Ga in hcp Ru at the symmetric tilt grain boundary with boundary plane (10-12) and rotation axis [1-210], preferred segregation site, areal solute density 1/0.69 nm⁻² | r2SCAN | minimum Ga-Ru distance from the solute: 2.55 Å | Bader partial charge of the Ga impurity atom: 0.42 e | volume of the Voronoi polyhedron around the Ga solute: 13.1 Å^3